Cd5HgS6 in P3m1, No. 156, same cell size and shape as Cd5HgSe6 / DFT-PBEsol (remark: without LO-TO splitting) / highest zone-center phonon frequency 244 cm-1
LaAlPAs in P3m1, on the lattice of InAlPAs / MACE-MPA-0 (machine-learned potential) (remark: without LO-TO splitting) / highest zone-center phonon frequency 396 cm-1
Ga5Al3Se6S2 in P3m1, No. 156, ε_biax = -1% in the (0001) plane / DFT (LDA) / mean electron effective mass 0.57 m_e
tantalum monophosphide (TaP) in P-6m2, No. 187 / DFT-PBE / volume 16.0 Å³/atom